Computed values

Task: estimate the r2SCAN meta-GGA result for the Hf₄BN₂ (023) surface (Cmcm).
Answer: surface energy per unit area 2.14 J/m2

Q: What does r2SCAN+D4 give for the Tb₂CBr₂ (0001) surface (R-3m)?
A: The surface energy per unit area is 0.09 J/m2.

Task: estimate the r2SCAN meta-GGA result for the ordered W₀.₁₂₅Mo₀.₈₇₅ (21-31) surface (R-3m).
Answer: surface energy per unit area 3.40 J/m2

Q: What does r2SCAN meta-GGA give for the Ba₃Ga₄O₉ (10-11) surface (R-3m) (remark: perhaps lowered by a distortion)?
A: The surface energy per unit area is 0.65 J/m2.

Q: What does r2SCAN meta-GGA give for the BiMg₂O₄ (100) surface (P222₁) (remark: may be polar)?
A: The surface energy per unit area is 0.91 J/m2.

Q: What does r2SCAN meta-GGA give for the (111) surface of Ca2Co3O8 (C2/m)?
A: The surface energy per unit area is 1.12 J/m2.

Task: estimate the r2SCAN meta-GGA result for the Lu₂TiO₅ (110) surface (Ama2).
Answer: surface energy per unit area 1.07 J/m2

Task: estimate the r2SCAN+rVV10 result for the Rb₃GeSe₃ (11-1) surface (C2/c).
Answer: surface energy per unit area 0.33 J/m2

Task: estimate the r2SCAN meta-GGA result for the Hf₄NbN₅ (01-12) surface (R-3m).
Answer: surface energy per unit area 1.82 J/m2

Q: What does r2SCAN meta-GGA give for the Ba₃Ti₂O₆ (001) surface (I4/mmm)?
A: The surface energy per unit area is 0.35 J/m2.

Q: What does r2SCAN meta-GGA give for the ordered Cu₂Hg₀.₆Zn₀.₄SnS₄ (116) surface (C2) (remark: may be polar)?
A: The surface energy per unit area is 0.47 J/m2.

Task: estimate the r2SCAN meta-GGA result for the NaCuTe₂ (103) surface (P4/nmm).
Answer: surface energy per unit area 0.24 J/m2